Simulation summary

PET-OMAD-S+D3(BJ) (machine-learned potential) run on BiScSe₃ in P2₁/m, No. 11 (remark: doubtful) finished: mean κ_lat (T = 300 K) = 2.091 W/mK, average lattice thermal conductivity of the isotopically pure crystal at 300 K = 2.102 W/mK
SevenNet-l3i5 (machine-learned potential) run on InCdRbI₆ in P312, No. 149 finished: compression modulus = 8 GPa
r2SCANh run on SrB₂C₂ in I4/mcm, No. 140 finished: calculated E_g (direct) = 1.349 eV
HSE06 run on Sn₂Li₂CaSr in P3̄m1, No. 164 finished: calculated electronic band gap = 0.0 eV